Relaxed structures from a DFT study of these cases:
- a single Ru adatom on Si(100)-(2×1), with one H on each dimer atom
- a 2-atom Ru cluster on Si(100)-(2×1), with one H on each dimer atom
- a 3-atom Ru cluster on Si(100)-(2×1), with one H on each dimer atom

They can include metastable forms and reference structures, such as a clean host or a free molecule. Learned potentials proposed many of the starting structures, and made any amorphous part.

A slab (H24RuSi56, net moment 2 μB), relaxed in r2SCAN+rVV10 with the first 32 atoms held:
81
Lattice="10.8715 0 0 0 10.8715 0 0 0 28.8" pbc="T T F"
H 0.804 0.807 2.006
H 6.238 0.805 2
H 1.911 1.913 2.006
H 7.349 1.916 2
H 3.522 3.525 2.006
H 8.956 3.523 2
H 4.629 4.631 2.006
H 10.066 4.633 2
H 0.802 6.241 2
H 6.24 6.243 2.006
H 7.347 7.349 2.006
H 1.913 7.351 2
H 3.52 8.959 2
H 8.958 8.961 2.006
H 4.631 10.069 2
H 10.064 10.067 2.006
Si -0.001 0.001 2.928
Si 5.434 0.001 2.928
Si 2.716 2.719 2.928
Si 8.152 2.719 2.928
Si -0.001 5.437 2.928
Si 5.434 5.437 2.928
Si 2.716 8.155 2.928
Si 8.152 8.155 2.928
Si 4.076 1.36 4.287
Si 9.511 1.36 4.287
Si 1.358 4.078 4.287
Si 6.793 4.078 4.287
Si 4.076 6.796 4.287
Si 9.511 6.796 4.287
Si 1.358 9.514 4.287
Si 6.793 9.514 4.287
Si 2.776 0.003 5.622
Si 8.134 0.026 5.643
Si 10.845 2.738 5.643
Si 2.694 5.467 5.642
Si 10.868 8.096 5.622
Si 5.405 8.178 5.642
Si 5.461 2.695 5.65
Si 8.176 5.41 5.65
Si 1.349 1.365 6.933
Si 4.073 4.078 6.918
Si 6.794 6.799 6.918
Si 9.507 9.523 6.933
Ru 1.382 9.491 7.038
Si 6.793 1.353 7.094
Si 9.518 4.079 7.094
Si 1.372 6.79 7.099
Si 4.081 9.499 7.1
Si 2.723 2.714 8.24
Si 5.441 5.43 8.232
Si 8.158 8.148 8.24
Si 10.787 0.085 8.287
Si 8.148 2.724 8.495
Si 0.003 5.448 8.495
Si 5.424 10.868 8.496
Si 2.757 8.114 8.558
Si 4.001 1.436 9.734
Si 1.439 4.005 9.727
Si 6.716 4.156 9.732
Si 9.435 6.871 9.734
Si 6.867 9.433 9.728
Si 1.294 9.578 9.727
Si 9.549 1.323 9.817
Si 4.184 6.687 9.761
Si 2.195 0.514 10.925
Si 10.357 8.677 10.925
Si 0.514 2.236 10.974
Si 4.935 3.216 10.956
Si 3.226 4.909 10.967
Si 7.655 5.937 10.956
Si 5.962 7.646 10.967
Si 8.636 10.358 10.974
H 2.563 0.093 12.31
H 5.321 2.832 12.347
H 8.038 5.551 12.347
H 10.779 8.309 12.31
H 0.172 2.627 12.374
H 2.843 5.288 12.359
H 5.583 8.028 12.359
H 8.246 10.7 12.375

A slab (H24RuSi56, net moment 2 μB), relaxed in PBEsol with the first 32 atoms held:
81
Lattice="10.8715 0 0 0 10.8715 0 0 0 28.8" pbc="T T F"
H 0.804 0.807 2.006
H 6.238 0.805 2
H 1.911 1.913 2.006
H 7.349 1.916 2
H 3.522 3.525 2.006
H 8.956 3.523 2
H 4.629 4.631 2.006
H 10.066 4.633 2
H 0.802 6.241 2
H 6.24 6.243 2.006
H 7.347 7.349 2.006
H 1.913 7.351 2
H 3.52 8.959 2
H 8.958 8.961 2.006
H 4.631 10.069 2
H 10.064 10.067 2.006
Si -0.001 0.001 2.928
Si 5.434 0.001 2.928
Si 2.716 2.719 2.928
Si 8.152 2.719 2.928
Si -0.001 5.437 2.928
Si 5.434 5.437 2.928
Si 2.716 8.155 2.928
Si 8.152 8.155 2.928
Si 4.076 1.36 4.287
Si 9.511 1.36 4.287
Si 1.358 4.078 4.287
Si 6.793 4.078 4.287
Si 4.076 6.796 4.287
Si 9.511 6.796 4.287
Si 1.358 9.514 4.287
Si 6.793 9.514 4.287
Si 2.781 0 5.609
Si 8.137 0.025 5.641
Si 5.465 2.692 5.645
Si 10.846 2.734 5.64
Si 8.179 5.407 5.645
Si 2.691 5.471 5.639
Si 0 8.091 5.609
Si 5.401 8.18 5.639
Si 1.351 1.349 6.923
Si 4.073 4.077 6.908
Si 6.794 6.798 6.908
Si 9.522 9.52 6.923
Ru 1.381 9.491 7.028
Si 6.794 1.349 7.089
Si 9.522 4.077 7.089
Si 1.377 6.806 7.092
Si 4.065 9.495 7.092
Si 2.726 2.707 8.225
Si 5.442 5.429 8.222
Si 8.164 8.145 8.225
Si 10.777 0.095 8.282
Si 8.149 2.723 8.485
Si 0.009 5.454 8.479
Si 5.418 10.863 8.479
Si 2.764 8.108 8.552
Si 4.005 1.434 9.718
Si 1.441 4.004 9.703
Si 6.718 4.154 9.717
Si 9.438 6.867 9.718
Si 6.867 9.43 9.703
Si 1.295 9.576 9.689
Si 9.543 1.328 9.813
Si 4.189 6.682 9.753
Si 2.189 0.516 10.889
Si 4.936 3.215 10.934
Si 3.231 4.898 10.945
Si 7.657 5.936 10.935
Si 5.974 7.64 10.945
Si 10.356 8.683 10.889
Si 0.521 2.237 10.95
Si 8.635 10.35 10.95
H 2.549 0.086 12.287
H 5.322 2.832 12.337
H 8.04 5.549 12.338
H 10.786 8.322 12.287
H 0.197 2.629 12.367
H 2.846 5.269 12.352
H 5.603 8.026 12.352
H 8.243 10.674 12.367

A slab (H24RuSi56, net moment 2 μB), relaxed in rev-vdW-DF2 with the first 32 atoms held:
81
Lattice="10.8715 0 0 0 10.8715 0 0 0 28.8" pbc="T T F"
H 0.804 0.807 2.006
H 6.238 0.805 2
H 1.911 1.913 2.006
H 7.349 1.916 2
H 3.522 3.525 2.006
H 8.956 3.523 2
H 4.629 4.631 2.006
H 10.066 4.633 2
H 0.802 6.241 2
H 6.24 6.243 2.006
H 7.347 7.349 2.006
H 1.913 7.351 2
H 3.52 8.959 2
H 8.958 8.961 2.006
H 4.631 10.069 2
H 10.064 10.067 2.006
Si -0.001 0.001 2.928
Si 5.434 0.001 2.928
Si 2.716 2.719 2.928
Si 8.152 2.719 2.928
Si -0.001 5.437 2.928
Si 5.434 5.437 2.928
Si 2.716 8.155 2.928
Si 8.152 8.155 2.928
Si 4.076 1.36 4.287
Si 9.511 1.36 4.287
Si 1.358 4.078 4.287
Si 6.793 4.078 4.287
Si 4.076 6.796 4.287
Si 9.511 6.796 4.287
Si 1.358 9.514 4.287
Si 6.793 9.514 4.287
Si 2.778 0.004 5.63
Si 10.868 8.094 5.63
Si 8.136 0.025 5.654
Si 5.462 2.694 5.661
Si 10.847 2.735 5.654
Si 8.177 5.409 5.66
Si 2.695 5.468 5.654
Si 5.404 8.177 5.654
Si 4.074 4.077 6.939
Si 6.794 6.797 6.939
Si 1.351 1.36 6.956
Si 9.512 9.521 6.956
Si 6.795 1.35 7.113
Si 9.521 4.077 7.113
Si 1.375 6.796 7.118
Ru 1.385 9.487 7.074
Si 4.075 9.497 7.119
Si 10.776 0.095 8.323
Si 2.726 2.712 8.271
Si 5.443 5.428 8.264
Si 8.16 8.145 8.271
Si 8.15 2.721 8.523
Si 0.008 5.449 8.52
Si 5.422 10.864 8.52
Si 2.766 8.105 8.597
Si 4.005 1.432 9.771
Si 1.44 4.005 9.764
Si 6.72 4.151 9.77
Si 4.191 6.681 9.809
Si 9.44 6.866 9.771
Si 6.866 9.431 9.764
Si 1.299 9.573 9.757
Si 9.543 1.328 9.87
Si 2.198 0.51 10.968
Si 0.516 2.241 11.026
Si 4.944 3.206 11.006
Si 3.228 4.903 11.02
Si 7.665 5.928 11.006
Si 5.968 7.643 11.02
Si 10.362 8.674 10.968
Si 8.63 10.355 11.026
H 2.574 0.081 12.36
H 0.181 2.643 12.436
H 5.342 2.812 12.401
H 2.838 5.285 12.42
H 8.06 5.529 12.401
H 5.587 8.034 12.42
H 10.79 8.297 12.36
H 8.228 10.69 12.436

A slab (H24Ru2Si56), relaxed in r2SCAN+rVV10 with the first 32 atoms held:
82
Lattice="10.8715 0 0 0 10.8715 0 0 0 28.8" pbc="T T F"
H 0.804 0.807 2.006
H 6.238 0.805 2
H 1.911 1.913 2.006
H 7.349 1.916 2
H 3.522 3.525 2.006
H 8.956 3.523 2
H 4.629 4.631 2.006
H 10.066 4.633 2
H 0.802 6.241 2
H 6.24 6.243 2.006
H 7.347 7.349 2.006
H 1.913 7.351 2
H 3.52 8.959 2
H 8.958 8.961 2.006
H 4.631 10.069 2
H 10.064 10.067 2.006
Si -0.001 0.001 2.928
Si 5.434 0.001 2.928
Si 2.716 2.719 2.928
Si 8.152 2.719 2.928
Si -0.001 5.437 2.928
Si 5.434 5.437 2.928
Si 2.716 8.155 2.928
Si 8.152 8.155 2.928
Si 4.076 1.36 4.287
Si 9.511 1.36 4.287
Si 1.358 4.078 4.287
Si 6.793 4.078 4.287
Si 4.076 6.796 4.287
Si 9.511 6.796 4.287
Si 1.358 9.514 4.287
Si 6.793 9.514 4.287
Si 2.782 0.021 5.535
Si 8.056 0.093 5.604
Si 2.665 5.476 5.642
Si 5.436 8.152 5.639
Si 5.438 2.709 5.65
Si 10.842 2.721 5.657
Si 8.187 5.397 5.654
Si 10.793 8.14 5.712
Si 1.345 1.278 6.884
Si 4.009 4.048 6.915
Si 6.762 6.722 6.944
Si 9.245 9.481 6.874
Ru 1.659 9.492 6.998
Si 6.76 1.379 7.111
Si 9.531 4.082 7.113
Si 1.419 6.867 7.099
Si 4.148 9.479 7.082
Si 2.675 2.65 8.219
Si 5.4 5.349 8.241
Si 10.708 10.766 8.16
Si 8.04 8.093 8.299
Ru 10.533 8.072 8.389
Si 8.166 2.694 8.5
Si 2.894 8.08 8.545
Si 5.437 10.84 8.505
Si 10.812 5.46 8.588
Si 1.355 9.518 9.556
Si 9.574 1.211 9.733
Si 3.951 1.362 9.707
Si 1.427 3.973 9.71
Si 6.656 4.058 9.739
Si 4.157 6.587 9.796
Si 6.825 9.393 9.814
Si 9.341 6.667 9.956
Si 2.126 0.436 10.87
Si 0.482 2.181 10.922
Si 10.269 8.578 10.866
Si 4.886 3.106 10.961
Si 3.201 4.814 10.998
Si 7.453 5.856 11.026
Si 5.849 7.626 11.039
Si 8.645 10.316 10.999
H 0.312 8.383 12.029
H 2.481 10.833 12.241
H 0.102 2.544 12.32
H 5.293 2.709 12.342
H 2.807 5.19 12.388
H 7.863 5.454 12.405
H 5.412 7.966 12.426
H 8.305 10.712 12.397

A slab (H24Ru2Si56), relaxed in PBEsol with the first 32 atoms held:
82
Lattice="10.8715 0 0 0 10.8715 0 0 0 28.8" pbc="T T F"
H 0.804 0.807 2.006
H 6.238 0.805 2
H 1.911 1.913 2.006
H 7.349 1.916 2
H 3.522 3.525 2.006
H 8.956 3.523 2
H 4.629 4.631 2.006
H 10.066 4.633 2
H 0.802 6.241 2
H 6.24 6.243 2.006
H 7.347 7.349 2.006
H 1.913 7.351 2
H 3.52 8.959 2
H 8.958 8.961 2.006
H 4.631 10.069 2
H 10.064 10.067 2.006
Si -0.001 0.001 2.928
Si 5.434 0.001 2.928
Si 2.716 2.719 2.928
Si 8.152 2.719 2.928
Si -0.001 5.437 2.928
Si 5.434 5.437 2.928
Si 2.716 8.155 2.928
Si 8.152 8.155 2.928
Si 4.076 1.36 4.287
Si 9.511 1.36 4.287
Si 1.358 4.078 4.287
Si 6.793 4.078 4.287
Si 4.076 6.796 4.287
Si 9.511 6.796 4.287
Si 1.358 9.514 4.287
Si 6.793 9.514 4.287
Si 2.786 0.017 5.526
Si 8.04 0.108 5.597
Si 5.435 2.713 5.646
Si 8.191 5.394 5.649
Si 2.659 5.481 5.636
Si 5.435 8.152 5.636
Si 10.846 2.716 5.657
Si 10.787 8.147 5.707
Si 1.341 1.26 6.884
Si 3.998 4.046 6.905
Si 6.758 6.715 6.934
Si 9.213 9.47 6.852
Ru 1.65 9.493 6.991
Si 6.752 1.387 7.111
Si 9.536 4.083 7.106
Si 1.426 6.877 7.096
Si 4.14 9.483 7.069
Si 10.685 10.749 8.142
Si 2.67 2.643 8.207
Si 5.396 5.342 8.229
Si 8.036 8.074 8.302
Ru 10.524 8.072 8.367
Si 8.169 2.697 8.488
Si 2.907 8.076 8.542
Si 5.433 10.838 8.494
Si 10.812 5.477 8.567
Si 1.354 9.51 9.536
Si 9.574 1.211 9.714
Si 3.948 1.358 9.692
Si 1.425 3.983 9.684
Si 6.653 4.052 9.723
Si 4.167 6.579 9.792
Si 6.824 9.395 9.797
Si 9.335 6.661 9.947
Si 2.111 0.441 10.838
Si 10.257 8.588 10.827
Si 0.485 2.188 10.888
Si 4.882 3.103 10.941
Si 3.202 4.804 10.979
Si 7.439 5.855 11.007
Si 5.854 7.63 11.026
Si 8.643 10.319 10.975
H 0.328 8.402 11.985
H 2.456 10.835 12.224
H 0.104 2.545 12.3
H 5.289 2.711 12.335
H 2.809 5.178 12.382
H 7.854 5.455 12.398
H 5.418 7.966 12.427
H 8.302 10.708 12.388

A slab (H24Ru2Si56), relaxed in rev-vdW-DF2 with the first 32 atoms held:
82
Lattice="10.8715 0 0 0 10.8715 0 0 0 28.8" pbc="T T F"
H 0.804 0.807 2.006
H 6.238 0.805 2
H 1.911 1.913 2.006
H 7.349 1.916 2
H 3.522 3.525 2.006
H 8.956 3.523 2
H 4.629 4.631 2.006
H 10.066 4.633 2
H 0.802 6.241 2
H 6.24 6.243 2.006
H 7.347 7.349 2.006
H 1.913 7.351 2
H 3.52 8.959 2
H 8.958 8.961 2.006
H 4.631 10.069 2
H 10.064 10.067 2.006
Si -0.001 0.001 2.928
Si 5.434 0.001 2.928
Si 2.716 2.719 2.928
Si 8.152 2.719 2.928
Si -0.001 5.437 2.928
Si 5.434 5.437 2.928
Si 2.716 8.155 2.928
Si 8.152 8.155 2.928
Si 4.076 1.36 4.287
Si 9.511 1.36 4.287
Si 1.358 4.078 4.287
Si 6.793 4.078 4.287
Si 4.076 6.796 4.287
Si 9.511 6.796 4.287
Si 1.358 9.514 4.287
Si 6.793 9.514 4.287
Si 2.782 0.024 5.545
Si 8.048 0.1 5.61
Si 5.44 8.149 5.65
Si 5.435 2.711 5.662
Si 10.843 2.72 5.669
Si 8.189 5.397 5.667
Si 2.664 5.477 5.65
Si 10.786 8.144 5.721
Si 1.347 1.279 6.91
Si 4.005 4.049 6.937
Si 9.231 9.486 6.896
Si 6.764 6.721 6.97
Ru 1.663 9.49 7.025
Si 6.761 1.384 7.133
Si 9.536 4.083 7.134
Si 1.418 6.863 7.121
Si 4.158 9.48 7.101
Si 10.697 10.771 8.19
Si 2.677 2.649 8.253
Si 5.4 5.345 8.272
Si 8.038 8.09 8.343
Ru 10.528 8.068 8.435
Si 8.171 2.695 8.53
Si 5.441 10.84 8.534
Si 10.819 5.457 8.62
Si 2.911 8.074 8.58
Si 1.363 9.511 9.594
Si 3.951 1.355 9.744
Si 9.572 1.212 9.781
Si 1.428 3.97 9.754
Si 6.656 4.052 9.778
Si 4.16 6.576 9.843
Si 6.822 9.395 9.859
Si 9.352 6.645 10.022
Si 2.125 0.43 10.918
Si 10.265 8.57 10.924
Si 0.481 2.183 10.977
Si 4.891 3.093 11.011
Si 3.2 4.806 11.056
Si 7.444 5.85 11.078
Si 5.842 7.631 11.094
Si 8.641 10.316 11.054
H 0.339 8.4 12.08
H 2.491 10.817 12.294
H 0.1 2.553 12.384
H 5.309 2.688 12.397
H 2.802 5.192 12.453
H 7.855 5.439 12.466
H 5.395 7.976 12.487
H 8.291 10.716 12.459

A slab (H24Ru3Si56), relaxed in r2SCAN+rVV10 with the first 32 atoms held:
83
Lattice="10.8715 0 0 0 10.8715 0 0 0 28.8" pbc="T T F"
H 0.804 0.807 2.006
H 6.238 0.805 2
H 1.911 1.913 2.006
H 7.349 1.916 2
H 3.522 3.525 2.006
H 8.956 3.523 2
H 4.629 4.631 2.006
H 10.066 4.633 2
H 0.802 6.241 2
H 6.24 6.243 2.006
H 7.347 7.349 2.006
H 1.913 7.351 2
H 3.52 8.959 2
H 8.958 8.961 2.006
H 4.631 10.069 2
H 10.064 10.067 2.006
Si -0.001 0.001 2.928
Si 5.434 0.001 2.928
Si 2.716 2.719 2.928
Si 8.152 2.719 2.928
Si -0.001 5.437 2.928
Si 5.434 5.437 2.928
Si 2.716 8.155 2.928
Si 8.152 8.155 2.928
Si 4.076 1.36 4.287
Si 9.511 1.36 4.287
Si 1.358 4.078 4.287
Si 6.793 4.078 4.287
Si 4.076 6.796 4.287
Si 9.511 6.796 4.287
Si 1.358 9.514 4.287
Si 6.793 9.514 4.287
Si 2.774 0.015 5.58
Si 8.021 0.115 5.638
Si 5.427 2.725 5.647
Si 10.837 2.734 5.649
Si 8.122 5.34 5.631
Si 10.67 8.344 5.604
Si 2.632 5.527 5.665
Si 5.456 8.155 5.65
Si 1.339 1.317 6.902
Si 4.026 4.109 6.892
Ru 9.766 6.526 6.855
Si 6.84 6.777 6.972
Ru 1.613 9.372 7.018
Si 9.298 9.576 6.966
Si 6.747 1.433 7.135
Si 9.548 4.088 7.096
Si 1.265 6.913 7.115
Si 4.127 9.473 7.07
Si 10.714 0.02 8.21
Si 2.685 2.718 8.197
Si 5.441 5.393 8.222
Si 8.12 8.132 8.406
Si 5.398 0.004 8.482
Si 8.172 2.781 8.504
Si 2.859 8.132 8.615
Si 10.763 5.601 8.818
Ru 10.505 8.367 8.759
Si 1.433 9.62 9.646
Si 3.968 1.45 9.691
Si 1.432 4.03 9.691
Si 9.542 1.325 9.779
Si 6.693 4.155 9.751
Si 4.163 6.605 9.753
Si 6.783 9.47 9.811
Si 9.462 6.811 10.336
Si 2.158 0.578 10.906
Si 0.468 2.279 10.946
Si 4.92 3.182 10.951
Si 3.21 4.859 10.989
Si 5.793 7.711 11.021
Si 7.425 5.967 11.074
Si 10.173 8.848 11.124
Si 8.496 10.511 11.072
H 0.312 8.91 12.219
H 2.533 0.11 12.274
H 5.305 2.765 12.332
H 8.022 0.152 12.393
H 0.154 2.672 12.352
H 2.824 5.262 12.372
H 5.308 8.048 12.392
H 7.671 5.523 12.48

A slab (H24Ru3Si56), relaxed in PBEsol with the first 32 atoms held:
83
Lattice="10.8715 0 0 0 10.8715 0 0 0 28.8" pbc="T T F"
H 0.804 0.807 2.006
H 6.238 0.805 2
H 1.911 1.913 2.006
H 7.349 1.916 2
H 3.522 3.525 2.006
H 8.956 3.523 2
H 4.629 4.631 2.006
H 10.066 4.633 2
H 0.802 6.241 2
H 6.24 6.243 2.006
H 7.347 7.349 2.006
H 1.913 7.351 2
H 3.52 8.959 2
H 8.958 8.961 2.006
H 4.631 10.069 2
H 10.064 10.067 2.006
Si -0.001 0.001 2.928
Si 5.434 0.001 2.928
Si 2.716 2.719 2.928
Si 8.152 2.719 2.928
Si -0.001 5.437 2.928
Si 5.434 5.437 2.928
Si 2.716 8.155 2.928
Si 8.152 8.155 2.928
Si 4.076 1.36 4.287
Si 9.511 1.36 4.287
Si 1.358 4.078 4.287
Si 6.793 4.078 4.287
Si 4.076 6.796 4.287
Si 9.511 6.796 4.287
Si 1.358 9.514 4.287
Si 6.793 9.514 4.287
Si 2.779 0.013 5.569
Si 7.995 0.141 5.628
Si 5.418 2.733 5.642
Si 10.837 2.732 5.648
Si 8.124 5.334 5.625
Si 5.454 8.157 5.646
Si 10.641 8.371 5.598
Si 2.619 5.539 5.656
Ru 9.756 6.525 6.846
Si 1.337 1.304 6.895
Si 4.011 4.117 6.878
Si 6.845 6.778 6.958
Ru 1.605 9.388 7.002
Si 9.248 9.582 6.954
Si 6.727 1.447 7.135
Si 9.562 4.092 7.097
Si 1.25 6.927 7.091
Si 4.113 9.465 7.061
Si 10.687 0.019 8.187
Si 2.679 2.717 8.181
Si 5.438 5.395 8.201
Si 8.113 8.11 8.418
Si 5.384 0 8.465
Si 8.167 2.792 8.486
Si 2.839 8.107 8.593
Ru 10.494 8.381 8.725
Si 10.74 5.602 8.809
Si 1.431 9.625 9.616
Si 3.964 1.453 9.673
Si 1.428 4.042 9.664
Si 6.689 4.164 9.732
Si 4.165 6.601 9.739
Si 9.533 1.335 9.757
Si 6.776 9.477 9.794
Si 9.456 6.827 10.327
Si 2.141 0.591 10.871
Si 0.462 2.291 10.913
Si 4.917 3.187 10.926
Si 3.209 4.853 10.967
Si 7.408 5.987 11.045
Si 5.782 7.726 11.003
Si 8.489 10.523 11.047
Si 10.172 8.879 11.079
H 0.335 8.941 12.17
H 2.502 0.112 12.252
H 0.154 2.676 12.335
H 5.302 2.772 12.321
H 8.018 0.159 12.384
H 2.824 5.255 12.363
H 5.293 8.05 12.388
H 7.657 5.544 12.464

A slab (H24Ru3Si56), relaxed in rev-vdW-DF2 with the first 32 atoms held:
83
Lattice="10.8715 0 0 0 10.8715 0 0 0 28.8" pbc="T T F"
H 0.804 0.807 2.006
H 6.238 0.805 2
H 1.911 1.913 2.006
H 7.349 1.916 2
H 3.522 3.525 2.006
H 8.956 3.523 2
H 4.629 4.631 2.006
H 10.066 4.633 2
H 0.802 6.241 2
H 6.24 6.243 2.006
H 7.347 7.349 2.006
H 1.913 7.351 2
H 3.52 8.959 2
H 8.958 8.961 2.006
H 4.631 10.069 2
H 10.064 10.067 2.006
Si -0.001 0.001 2.928
Si 5.434 0.001 2.928
Si 2.716 2.719 2.928
Si 8.152 2.719 2.928
Si -0.001 5.437 2.928
Si 5.434 5.437 2.928
Si 2.716 8.155 2.928
Si 8.152 8.155 2.928
Si 4.076 1.36 4.287
Si 9.511 1.36 4.287
Si 1.358 4.078 4.287
Si 6.793 4.078 4.287
Si 4.076 6.796 4.287
Si 9.511 6.796 4.287
Si 1.358 9.514 4.287
Si 6.793 9.514 4.287
Si 2.772 0.017 5.59
Si 8.011 0.125 5.647
Si 10.645 8.366 5.608
Si 5.424 2.729 5.66
Si 10.838 2.73 5.659
Si 8.12 5.34 5.65
Si 2.635 5.526 5.668
Si 5.456 8.154 5.66
Si 1.337 1.318 6.926
Si 4.021 4.111 6.916
Ru 9.796 6.514 6.885
Si 6.835 6.777 6.998
Ru 1.612 9.374 7.045
Si 9.273 9.584 6.998
Si 9.552 4.078 7.114
Si 1.282 6.913 7.115
Si 4.125 9.464 7.089
Si 6.739 1.438 7.158
Si 10.7 0.03 8.242
Si 2.68 2.721 8.229
Si 5.435 5.396 8.257
Si 5.391 0 8.506
Si 8.171 2.784 8.533
Si 8.106 8.127 8.454
Si 2.858 8.112 8.647
Ru 10.495 8.361 8.809
Si 10.744 5.596 8.876
Si 3.965 1.446 9.725
Si 1.433 4.034 9.737
Si 1.434 9.616 9.688
Si 9.535 1.331 9.826
Si 6.693 4.159 9.792
Si 4.162 6.597 9.811
Si 6.77 9.474 9.858
Si 9.468 6.796 10.426
Si 2.158 0.575 10.955
Si 0.465 2.283 10.999
Si 4.928 3.169 10.999
Si 3.21 4.849 11.053
Si 7.409 5.971 11.137
Si 5.777 7.723 11.084
Si 8.48 10.521 11.126
Si 10.164 8.859 11.182
H 2.546 0.101 12.328
H 0.316 8.936 12.277
H 0.15 2.676 12.416
H 5.325 2.737 12.383
H 2.821 5.255 12.445
H 7.997 0.172 12.452
H 5.283 8.066 12.461
H 7.639 5.51 12.551
